Computed values

a collision-limit estimate on r²SCAN-D4//PBE0-D3(BJ) predicts that the gas-phase reaction ZrCpCl3 → ZrCl3 + Cp (remark: not checked against measurements) has a log10(k∞,max/s⁻¹) at 200 °C of -22.8, a log10(k∞,max/s⁻¹) at 300 °C of -15.2 and a log10(k∞,max/s⁻¹) at 400 °C of -9.9.

a collision-limit estimate on r²SCAN-D4//PBE0-D3(BJ) predicts that the gas-phase reaction Sc(vinyl)Cl2 → ScCl2 + vinyl (remark: not checked against measurements) has a log10(k∞,max/s⁻¹) at 200 °C of -17.4, a log10(k∞,max/s⁻¹) at 300 °C of -11.1 and a log10(k∞,max/s⁻¹) at 400 °C of -6.7.

a collision-limit estimate on PBE0-D3(BJ) predicts that the gas-phase reaction Te(OtBu)2 → Te(OtBu) + OtBu (remark: not checked against measurements) has a log10(k∞,max/s⁻¹) at 200 °C of -5.1, a log10(k∞,max/s⁻¹) at 300 °C of -0.7 and a log10(k∞,max/s⁻¹) at 400 °C of 2.5.

a collision-limit estimate on PBE0-D3(BJ) predicts that the gas-phase reaction PMe2(OH) → PMe2 + OH (remark: not checked against measurements) has a log10(k∞,max/s⁻¹) at 200 °C of -24.7, a log10(k∞,max/s⁻¹) at 300 °C of -17.3 and a log10(k∞,max/s⁻¹) at 400 °C of -12.0.